First-principles data

Formula & Symmetry & Theory & Density of states within about 0.2 eV of the Fermi level [states/eV per atom] & Spin polarisation near the Fermi level [%] & Largest spin moment on one atom [μB] \\
\hline
VZrSSe3 & P3m1 & DFT (LDA) & 0.428 & 27.71 & 0.945 \\